Calculated properties

Ba₂InGe₂ (C2/m) / r2SCAN / real permittivity ε′ at 633 nm 8.5 / imaginary relative permittivity (2nk) at 633 nm 14